At the r2SCAN+rVV10 level, a single Co adatom on a single pseudomorphic layer of Zn on Cu(111) (remark: this method missed its lab check on metal adatoms; the added element's arrangement is assumed) shows an adsorption energy from the free atom (negative if bound) of -2.733 eV.